DFT results

* RuAl (Pm-3m), N trapped at a vacancy of Al, N next to 1 Al and 4 Ru, one Ru atom moved from its own site to a site of Al, including the vacancy's formation, N taken from N2 gas, removed Al referred to the pure element: PBEsol on rescaled r2SCAN geometries (remark: not checked against measurements) solution energy without ZPE correction 3.58 eV, ZPE-corrected solution energy (ZPE from r2SCAN) 3.62 eV
* CH$_{6}$N⁺ in aqueous solution, singlet; ligand, in any protonation state: methylamine: B3LYP-D4/C-PCM with 12 explicit outer waters average hydrogen-bond number ⟨N$_{HB}$⟩ (donor: solute, acceptor: outer waters) 3, mean count of accepted hydrogen bonds from outer-sphere water 0.0
* the reaction SiCl3CH3* → CH3* + SiCl3* on Si-terminated MnP-type RhSi(011) (axes b < a < c): rev-vdW-DF2 (remark: this method missed its lab check; a structure isn't fully relaxed) E$_{a}$ from the adsorbed reactant 1.86 eV, TS energy vs. gas-phase reactant 1.38 eV
* anatase-type TiO$_{2}$ with Ti-site co-doping by 2 Ga and 2 Ta per 8 formula units, most stable configuration found, cell and ions fully relaxed, C2/m symmetry, ideal anatase axes (a ≤ b): r2SCAN+rVV10 (remark: this method missed its lab check) a-axis soft-mode frequency 140 cm^-1, soft-mode frequency along the b axis 193 cm^-1, soft-mode frequency along the c axis 333 cm^-1, fraction of the a-axis ionic permittivity due to the soft mode 0.15, soft-mode fraction of the ionic dielectric constant along b 0.12, soft-mode fraction of the ionic dielectric constant along c 0.26
* 3C-silicon carbide (F$\bar{4}$3m, cubic), carbon-hydrogen pair (C$_{Si}$–H$_{i}$), ground-state configuration in each charge state: DFT (r2SCAN) (remark: not checked against measurements) lowest eigenvalue of the elastic dipole tensor in charge state 0 (positive for lattice expansion) -13.1 eV, intermediate eigenvalue of the elastic dipole tensor in charge state 0 (positive for lattice expansion) -13.1 eV, largest principal value of the elastic dipole tensor in charge state 0 (positive for lattice expansion) 13.6 eV
* 3R-molybdenum disulfide (R3m, rhombohedral), aluminum incorporated on the molybdenum sublattice: r2SCAN+rVV10 (remark: this charge state isn't settled) Bader charge of the Al atom in charge state 0 2.38 e, Bader charge of the Al atom in charge state -1 2.38 e
* gas-phase dissociation AlH(NHtBu)⁺ → AlH + NHtBu⁺ (rearranged): ωB97M-V//ωB97X-D3(BJ) (remark: not checked against measurements) ΔE$_{diss}$(0 K) 1.51 eV
* amorphous InGaZnO$_{4}$ with a low mass density of 4.75 g cm⁻³, Ga atom (bonded to 4 O; 3.15 Å from the defect) at interstitial H (charge +1; as a hydroxyl; nearest metals Ga at 2.4 Å, Zn at 2.6 Å, Ga at 3.2 Å, In at 3.2 Å and Ga at 3.4 Å): HSE06 on r2SCAN geometries (remark: such values missed their lab check; a learned potential made the glass; includes a lasting rearrangement of the glass) ⁷¹Ga quadrupolar coupling constant C_Q -8.4 MHz
* gas-phase dissociation ZrCl3(acac)⁺ → ZrCl3 + acac⁺ (rearranged), acac: acetylacetonato: ωB97M-V//ωB97X-D3(BJ) (remark: not checked against measurements) ΔE$_{diss}$(0 K) 4.32 eV
* Ti(OMe)4 adsorbed on amorphous Al2O3 with 7.2 OH per nm², coverage 0.90 × 10¹⁴ cm⁻², molecular state: r2SCAN+rVV10 (remark: one small patch, and a learned potential made the glass; the surface is metastable, as it has a lower form) minimum Ti-O distance between adsorbate Ti and surface O 2.36 angstrom, minimum O-Al distance between adsorbate O and surface Al 1.88 angstrom, smallest H-acceptor separation among surface-donated O-H···O hydrogen bonds 1.65 angstrom, largest adsorption-induced change in Ti-O bond length 0.149 angstrom, largest adsorption-induced change in C-O bond length 0.034 angstrom
* bare Mo(110), reaction Mo(NtBu)2(NMe2)2 → Mo(NtBu)2(NMe2)* + NMe2* (Mo(NtBu)2(NMe2)2 = bis(tert-butylimido)bis(dimethylamido)molybdenum) at a full inhibitor layer of butanethiol (bound by BuSH → C4H9S* + ½ H2; 5.9 per nm²), less one molecule per cell,, 1.54 nm² cell: optB88-vdW//r2SCAN+rVV10 (remark: not checked against measurements; a structure isn't fully relaxed; a surface atom is drawn up, over an unknown barrier; from a constrained structure, not a true saddle; its electronic state is in doubt) ΔE‡ relative to the separated reactants 5.16 eV, activation barrier relative to the adsorbed state 6.19 eV, E$_{TS}$(inhibited) − E$_{TS}$(uninhibited), each at its best site 9.18 eV
* GaSb (F-43m), coherent twin boundary on (111), a rotation twin, under 2% tensile biaxial strain in the plane, repeated every 35 Å: DFT (r2SCAN) (remark: not checked against measurements) theoretical BGN 0.051 eV, valence band maximum relative to that of the perfect crystal 0.047 eV, ΔE$_{c}$ relative to the perfect crystal (positive = higher in energy) -0.003 eV
* gaseous SnCl2(NCMe)⁺, doublet, cation of: (acetonitrile)dichlorotin: ωB97X-D3(BJ) Hirshfeld charge q(Sn) 0.72 e, charge on each chlorine atom by Hirshfeld partitioning -0.06 e, Hirshfeld charge on the acetonitrile ligand 0.41 e, Hirshfeld spin density on Sn 0.59, Hirshfeld spin population on each Cl atom 0.18, Hirshfeld spin population on the acetonitrile ligand 0.05
* reaction WCl$_{5}$(g) + 13/2 SiHCl$_{3}$(g) → WSi$_{2}$(s) + 9/2 SiCl$_{4}$(g) + 13/2 HCl(g): ωB97M-V with measured sublimation enthalpies and rev-vdW-DF2's formation energy of the solid (remark: this method missed its lab check) ΔH(298 K) of reaction -0.09 eV
* bare Ru(0001) slab, C atom (bonded to 3 H and Si; one of 3 alike) of intact adsorbed SiMe3(OH), θ = 0.99 nm⁻²: RPBE ΔSCF on r2SCAN+rVV10 geometries (remark: not checked against measurements) core-level C 1s binding-energy shift (relative to C bonded to 3 H and Si in gaseous SiMe3(OH), after adding the adsorbate-free surface's work function) -0.86 eV
* zirconium carbide (Fm$\bar{3}$m, cubic), H bound to the C vacancy, H adjacent to 6 Zr: DFT (r2SCAN) ħω_min of the three H normal modes (frozen host) 92 meV, H LVM energy (middle of 3 modes, fixed host) 92 meV, highest vibrational mode energy ħω of H (host atoms fixed) 92 meV
* wurtzite aluminum nitride (P6$_{3}$mc, hexagonal), carbon-vacancy pair (C$_{N}$–Vac$_{Al}$), charge -1, spin 1/2, about Cs symmetry, nucleus: Al with 4 N at 1.87 to 1.89 Å, 1.87 Å from the atom with the most spin, mean of 2 alike: hybrid DFT (HSE06) (remark: this charge is never the stable one) ²⁷Al quadrupolar coupling constant -3.57 MHz, EFG asymmetry parameter η 0.76, spin density integrated over the atom's Voronoi cell 0.000 electrons, net s-electron spin within the atom's projector augmented-wave sphere -0.003 electrons, local p-channel spin population (PAW-sphere projection) -0.005 electrons, d-projected spin magnetization within the atom's PAW sphere 0.004 electrons
* bare monoclinic WO3(001), ordered monolayer of the phosphonic acid C6H7O3P (R-PO(OH)2 → RPO3H* + H*, R = phenyl, H* on a surface anion), 3.69 molecules per nm², 2 per cell: rev-vdW-DF2 (remark: this kind of calculation missed its lab check; such tilts were far too large; protons moved, so the layer isn't quite the equation's product) mean tilt angle θ of the tails relative to the surface normal 28 deg
* Al-doped rutile TiO$_{2}$ with 2 Al replacing Ti and 1 O vacancy per 8 formula units, lowest-energy config. found, (100) film, ε$_{biaxial}$ = +1%, SG P1, ideal rutile a, b, c axes: DFT-PBEsol (remark: not checked against measurements) cell length a 4.496 angstrom, b 4.594 angstrom, lattice parameter c 2.978 angstrom, cell volume per formula unit 30.74 Å³, max. cell-angle deviation from 90° 2.0 deg
* W(110) (clean surface), reaction [C8H19O3P]* + Mo(CO)6 → [C8H19O3P]Mo(CO)5* + CO at a full inhibitor layer of octylphosphonic acid (bound by OctPO3H2 → PC8H18O3* + ½ H2; 5.4 per nm²), 1.48 nm² periodic slab, gas held at 10 Pa: transition-state theory on optB88-vdW//r2SCAN+rVV10 (remark: not checked against measurements; from a constrained structure, not a true saddle; with estimated vibrations) E$_{a}$(from adsorbed state, 250 °C) in the Arrhenius rate law 6.96 eV, log10(k/s⁻¹) from the adsorbed state at 250 °C -57.1, log10 of the reaction probability at 250 °C -67.7
* intermediate in the aqueous cleavage of the Si-Si bond of SiH(OH)-Si on an edge of a ten-atom cage cut from silicon and capped with H, as on a (100) face (a cluster model of silicon) by water, 3 further explicit waters, in pure water, direct path with no adduct; at this point: with the bond broken and a new group on the center: ωB97M-V/SMD//B3LYP-D4 intrinsic atomic orbital (IAO) charge on the Si center 1.22 e, leaving Si atom charge (IAO) -0.39 e
* anatase TiO2 with 4 Ta for Ti and 1 Ti vacancy in 16 formula units, lowest arrangement found, stress-free, space group P-4m2: DD-PBE0 on r2SCAN+rVV10 geometries (remark: not checked against measurements) theoretical band gap 3.44 eV
* Pt2Mo-type VNi2 (Immm), r2SCAN structure, axes a < b < c: PBEsol + Boltzmann transport with a constant mean free path (remark: the same calculation in r2SCAN missed its lab check; a component's sign depends on the scattering that is assumed; so anisotropic that a polycrystal's value can lie far from the mean) ordinary low-field Hall coefficient R$_{H}$ for B ∥ a at 295 K (negative for electrons) 0.955 ×10⁻¹⁰ m³/C, initial slope dρ_H/dB of the ordinary Hall resistivity for B ∥ b at 295 K (negative if electron-like) -0.232 ×10⁻¹⁰ m³/C, ordinary weak-field Hall coefficient at 295 K with the field along the c axis (negative for electron-like carriers) 0.743 ×10⁻¹⁰ m³/C, direction-averaged ordinary low-field Hall coefficient R$_{H}$ at 295 K (negative for electrons) 0.489 ×10⁻¹⁰ m³/C
* Si3N4 on GaN(1-100), mean line of the regular N atoms inside the amorphous Si3N4 in a stack: HSE06 ΔSCF (remark: one small model of the interface; includes this model's interface dipole) E$_{VBM}$(GaN) − E$_{CL}$(N 1s), calibrated to one measured line 394.93 eV